Computed values

## one adsorbed N atom on an Ru(10$\bar{1}$0) substrate
DFT-PBEsol results
remark: not checked against measurements
energy change on adsorbing an isolated atom on the surface (negative if bound): -6.370 eV

## a single W adatom on Cu(100) with Ta in a quarter of its top layer
DFT-PBEsol results
remark: the same calculation in r2SCAN+rVV10 missed its lab check on metal adatoms; a lower site may have been missed; the adatom is metastable, as it's lower once it enters or rearranges the surface; the adatom is partly embedded, or the surface buckles under it; the added element's arrangement is assumed
energy change on adsorbing an isolated atom on the surface (negative if bound): -6.913 eV

## single Cu adatom on 1.5% biaxially tensile-strained Pt(111)
RPBE results
remark: the same calculation in r2SCAN+rVV10 missed its lab check on metal adatoms; the program warned about an electronic state
energy change on adsorbing an isolated atom on the surface (negative if bound): -2.852 eV

## isolated In adatom on clean β-Mo$_2$N(001)
rev-vdW-DF2 results
remark: the same calculation in r2SCAN+rVV10 missed its lab check on metal adatoms
energy change on adsorbing an isolated atom on the surface (negative if bound): -2.934 eV

## single Cu adatom on Al(111) with Zn in a quarter of its top layer
DFT-PBEsol results
remark: the same calculation in r2SCAN+rVV10 missed its lab check on metal adatoms; the added element's arrangement is assumed
energy change on adsorbing an isolated atom on the surface (negative if bound): -3.193 eV

## Pd adatom on θ-TaN(0001) with 1 ML NH at the next N sites
rev-vdW-DF2 results
remark: the same calculation in r2SCAN+rVV10 missed its lab check on metal adatoms; an idealized termination
energy change on adsorbing an isolated atom on the surface (negative if bound): -1.081 eV

## a single Ta adatom on Rh(111) under 1.5% of biaxial tension
DFT-PBEsol results
remark: the same calculation in r2SCAN+rVV10 missed its lab check on metal adatoms
energy change on adsorbing an isolated atom on the surface (negative if bound): -8.854 eV

## single Ir adatom on a bare wurtzite ZnO (10$\bar{1}$0) slab
r²SCAN+rVV10 results
remark: this method missed its lab check on metal adatoms; the adatom is metastable, as it's lower once it enters or rearranges the surface
energy change on adsorbing an isolated atom on the surface (negative if bound): -2.972 eV

## a single Sb adatom on graphene
rev-vdW-DF2 results
remark: not checked against measurements
energy change on adsorbing an isolated atom on the surface (negative if bound): -0.181 eV

## one adsorbed S atom on an Ta(100) substrate
r²SCAN+rVV10 results
remark: not checked against measurements
energy change on adsorbing an isolated atom on the surface (negative if bound): -7.535 eV

## isolated Sn adatom on single-layer WSe$_2$
rev-vdW-DF2 results
remark: the same calculation in r2SCAN+rVV10 missed its lab check on metal adatoms
energy change on adsorbing an isolated atom on the surface (negative if bound): -0.979 eV

## a single Ni adatom on Nb(110)
RPBE results
remark: the same calculation in r2SCAN+rVV10 missed its lab check on metal adatoms
energy change on adsorbing an isolated atom on the surface (negative if bound): -4.142 eV